NaCaSbCl6 in P312, No. 149 / DFT (PBEsol) / cell parameter a: 6.871 angstrom / lattice constant c: 6.080 angstrom / ρ: 2.655 g cm⁻³ / average nearest-neighbor distance: 2.683 angstrom
ruthenium oxide (RuO2) in C2/m, No. 12 / r2SCAN meta-GGA / cell parameter a: 13.95 angstrom / b-axis lattice constant: 3.099 angstrom / lattice constant c: 4.648 angstrom / ρ: 6.611 g cm⁻³ / average nearest-neighbor distance: 1.938 angstrom / cell angle beta (conventional cell): 93.81 °; vs observed: RuO2 (tetragonal, P42/mnm): density 6.97 g/cm³ (relative density)
FePt5 in C2/m, +1% biaxial strain in the (100) plane / DFT (PBEsol) / cell parameter a: 11.85 angstrom / b-axis lattice constant: 2.763 angstrom / lattice constant c: 5.533 angstrom / ρ: 19.45 g cm⁻³ / average nearest-neighbor distance: 2.692 angstrom / d_min(Fe–first shell): 2.676 angstrom
Al8N4AsP3 in Cm, No. 8, +0.75% uniaxial strain along [010] / HSE06 hybrid DFT / cell parameter a: 11.07 angstrom / b-axis lattice constant: 6.915 angstrom / lattice constant c: 8.307 angstrom / ρ: 3.078 g cm⁻³ / average nearest-neighbor distance: 2.019 angstrom / d_min(N–first shell): 1.903 angstrom